Simulation summary

At the r2SCAN-D4/SMD//B3LYP-D4 level, the aqueous cleavage of the Si-Br bond of SiH3-Br by F⁻ (3 further explicit waters, etchant at 1 mol/L, associative path) (remark: this method missed its lab check; no saddle was found, so a constrained structure stands in for it) shows a Gibbs energy at 25 °C of the second transition state, where the silicon–bromine bond breaks, referenced to infinitely separated reactants of -32.8 kJ/mol. According to ωB97M-V/SMD//B3LYP-D4, hydrolysis of B-N in B(NH2)(OH)-NHB(NH2)2 (boron nitride cluster model) by H2O, H3PO4-assisted, in aqueous solution (3 additional explicit H₂O, etchant at 1 mol L⁻¹, associative reaction path) (remark: this method missed its lab check; in ωB97M-V/SMD it lies below a neighboring minimum, so is no barrier from that side) has a ΔG of TS2 vs. separated reactants (H transfer, 25 °C) of -5.6 kJ/mol. At the r2SCAN-D4/SMD//B3LYP-D4 level, acid hydrolysis by H3O⁺ of the Si–H bond of the silicon model cluster Si(SiH3)F2–H in water (3 additional explicit H₂O, etchant at 1 mol L⁻¹, associative reaction path) (remark: this method missed its lab check; in ωB97M-V/SMD it lies below a neighboring minimum, so is no barrier from that side; probably too high, as the hydronium must stay beside the bond) shows a ΔG of TS2 vs. separated reactants (H transfer, 25 °C) of 57.8 kJ/mol. According to PBE0-D3(BJ)/SMD//B3LYP-D4, breaking of the Ge-O bond of Ge(OH)F2-OSiH3 by a H2O2 molecule whose O-O bond stays intact, in aqueous solution, a cluster model of SiGe's oxide (3 additional explicit H₂O, etchant at 1 mol L⁻¹, associative reaction path) (remark: this method missed its lab check; in ωB97M-V/SMD it lies below a neighboring minimum, so is no barrier from that side) has a ΔG of TS2 vs. separated reactants (H transfer, 25 °C) of 8.5 kJ/mol. According to ωB97M-V/SMD//B3LYP-D4, the aqueous cleavage of the Si-O bond of Si(CH3)(OH)2-OSiH3 (a cluster model of a low-k organosilicate) by HF (4 further explicit waters, etchant at 1 mol/L, associative path) (remark: this method missed its lab check; in ωB97M-V/SMD it lies below a neighboring minimum, so is no barrier from that side) has a ΔG of TS2 vs. separated reactants (H transfer, 25 °C) of 52.7 kJ/mol and a Gibbs free energy of TS3 (Si-O bond cleavage) relative to the separated reactants at 25 °C of 46.0 kJ/mol. At the r2SCAN-D4/SMD//B3LYP-D4 level, Si-N cleavage at SiF2-NH in the silicon nitride ring model SiF2NH(SiH2NH)3 by HF + H3O⁺ (aq) (3 additional explicit water molecules, 1 M preassociated etchant, associative pathway) (remark: this method missed its lab check; in ωB97M-V/SMD it lies below a neighboring minimum, so is no barrier from that side) shows a ΔG of TS2 vs. separated reactants (H transfer, 25 °C) of -12.3 kJ/mol. According to ωB97M-V/SMD//B3LYP-D4, HF2⁻ attack on the Ge-Ge bond of Ge(OH)-Ge in water, at a corner site of a ten-atom Ge cluster capped with H that models a Ge(111) surface (3 additional explicit H₂O, etchant at 1 mol L⁻¹, associative reaction path) (remark: this method missed its lab check; no saddle was found, so a constrained structure stands in for it) has a TS2 free energy referenced to the infinitely separated reactants (Ge–Ge bond rupture and H transfer, 25 °C) of 114.2 kJ/mol. At the ωB97M-V/SMD//B3LYP-D4 level, aqueous HF plus H3PO4 cleavage of the Si-O bond at Si(OH)2-O in the strained SiO2 ring model Si(OH)2O(SiH2O) (3 additional explicit water molecules, 1 M preassociated etchant, associative pathway) (remark: this method missed its lab check; in ωB97M-V/SMD it lies below a neighboring minimum, so is no barrier from that side) shows a relative Gibbs energy of TS2 (Si-O cleavage and H transfer, 25 °C, separated reactants = 0) of -21.3 kJ/mol. According to LC-ωPBE-D3(BJ)/SMD//B3LYP-D4, the aqueous cleavage of the Si-Ge bond of Si(OH)3-Ge(SiH3)3 (a cluster model of SiGe) by HF2⁻ (3 further explicit waters, etchant at 1 mol/L, associative path) (remark: this method missed its lab check; in ωB97M-V/SMD it lies below a neighboring minimum, so is no barrier from that side) has a Gibbs energy at 25 °C of the second transition state, where the silicon–germanium bond breaks, referenced to infinitely separated reactants of 44.7 kJ/mol. At the PBE0-D3(BJ)/SMD//B3LYP-D4 level, Hf-O bond cleavage in the Hf(OH)3-OY(OH)2(H2O) cluster model of doped or mixed HfO2 by H3PO4 in aqueous solution (3 additional explicit water molecules, 1 M etchant, pathway in which the metal first binds the incoming group) (remark: this method missed its lab check; in ωB97M-V/SMD it lies below a neighboring minimum, so is no barrier from that side; includes the metal's uptake of water; the metal may hold too few waters; forms with a further bridge, which can be much lower, were left out) shows a ΔG of TS2 vs. separated reactants (H transfer, 25 °C) of -148.5 kJ/mol. According to r2SCAN-D4/SMD//B3LYP-D4, the reaction of the SiGe model cluster SiH(GeH3)2-GeH3 with OH⁻ and N(CH3)4⁺ in water that breaks the Si–Ge bond (3 additional explicit water molecules, 1 M preassociated etchant, associative pathway) (remark: this method missed its lab check; no saddle was found, so a constrained structure stands in for it) has a Gibbs energy at 25 °C of the second transition state, where the silicon–germanium bond breaks, referenced to infinitely separated reactants of 45.9 kJ/mol. At the PBE0-D3(BJ)/SMD//B3LYP-D4 level, Si-O scission of Si(C6H5)(OH)2-OSiH3 by HF2⁻ in water, modelling a low-k film or a silane-derived monolayer (3 additional explicit H₂O, etchant at 1 mol L⁻¹, associative reaction path) (remark: this method missed its lab check; in ωB97M-V/SMD it lies below a neighboring minimum, so is no barrier from that side) shows a ΔG of TS2 vs. separated reactants (H transfer, 25 °C) of 39.9 kJ/mol. According to LC-ωPBE-D3(BJ)/SMD//B3LYP-D4, Si-H bond breaking by aqueous HF2⁻ etchant on silicon (SiH(SiH3)2-H cluster model) (with 1 more explicit water and 1 M etchant, adduct-forming associative path) (remark: this method missed its lab check; no saddle was found, so a constrained structure stands in for it; with so few waters the separated reactants lie too high, so the etchant seems too reactive) has a free energy of the second transition state (Si–H bond breaking and hydrogen transfer) with respect to the isolated reactants at 25 °C of 86.8 kJ/mol. According to r2SCAN-D4/SMD//B3LYP-D4, Si–O bond scission in aqueous Si(OSiH3)2Cl-OSiH3, a molecular model of SiO2, by H2O with the aid of H3PO4 (3 additional explicit H₂O, etchant at 1 mol L⁻¹, associative reaction path) (remark: this method missed its lab check; a structure keeps a stray imaginary mode) has a Gibbs free energy change from the isolated reactants to the second transition state (involving 2 H transfers) at 25 °C of 58.1 kJ/mol. According to ωB97M-V/SMD//B3LYP-D4, the aqueous cleavage of the Si-O bond of SiH2(SiH3)-OH (a cluster model of silicon) by F⁻ (3 additional explicit H₂O, etchant at 1 mol L⁻¹, associative reaction path) (remark: this method missed its lab check; no saddle was found, so a constrained structure stands in for it; in ωB97M-V/SMD it lies below a neighboring minimum, so is no barrier from that side) has a relative Gibbs energy of TS2 (Si-O cleavage and H transfer, 25 °C, separated reactants = 0) of 81.5 kJ/mol. According to ωB97M-V/C-PCM//B3LYP-D4, water-induced In–P bond scission in aqueous In(OH)2(H2O)-PH2 (a molecular model of InP) (hydrolysis pathway, in pure water, 2 extra water molecules treated explicitly) (remark: this method missed its lab check; includes the metal's uptake of water; the metal may hold too few waters) has a Gibbs energy at 25 °C of the second transition state, where the indium–phosphorus bond breaks, referenced to infinitely separated reactants of 25.6 kJ/mol and a relative Gibbs energy of the post-reaction complex (25 °C, separated reactants as zero) of 22.7 kJ/mol.